MACE-MPA-0 (machine-learned potential) run on La-Ru-Zn compound La3Ru2Zn9 [C2/m, #12], neutral ruthenium on the lanthanum site (17-fold site), vs. pure elements, 28 atoms/cell finished: energy of formation = 3.08 eV
PBEsol run on molybdenum indium sulfide Mo3InS3 [P6_3/m, #176], neutral molybdenum on the indium site, vs. pure elements, 28 atoms/cell finished: energy of formation = 3.60 eV
PBEsol run on Ti-Ta-Al compound Ti2TaAl9 [Fmmm, #69], neutral hydrogen at an interstitial site, vs. pure elements, 36 atoms/cell finished: energy of formation = 0.04 eV
PBEsol run on CaRu2P2 [I4/mmm], neutral C interstitial, 25-atom cell, from the pure elements finished: energy of formation = 2.27 eV